Computed values

According to PET-MAD-S 1.6 (machine-learned potential), Sr2ZnN2 (space group I4/mmm) (-1% biaxial strain in the (001) plane) has an energy relative to the unstrained cell of 1.747 meV/atom and a mean in-plane stress, positive in tension of -1.509 GPa.